DFT results

Pt₄Se₅STe₂ in No. 1 by BEEF-vdW (remark: doubtful: it includes the strain energy of another functional's geometry) → energy of mixing ΔE_mix (reference states: Pt₂Se₃Te and Pt₂S₃Te, both in space group Cm) 5.229 meV/atom
Pt₄SeS₅Te₂ in No. 1 by optB88-vdW (remark: doubtful: it includes the strain energy of another functional's geometry) → energy of mixing ΔE_mix (reference states: Pt₂Se₃Te and Pt₂S₃Te, both in space group Cm) 5.854 meV/atom